{"formula": "isolated Ag atom on a single MoSe2 layer", "xc": "PBEsol", "remark": "the same calculation in r2SCAN+rVV10 missed its lab check on metal adatoms", "adsorption energy from the free atom (negative if bound) [eV]": -0.819}